According to r2SCAN, Zr at the Σ5 (310)/[001] symmetric tilt GB in body-centred cubic Mo (most stable site, solute coverage of 1 atom per 0.78 nm²) has a shortest Zr–Mo interatomic distance involving the solute of 2.71 Å, a net Bader charge of the Zr solute of 1.21 e and a Voronoi volume V$_{V}$ of solute Zr of 18.5 Å³.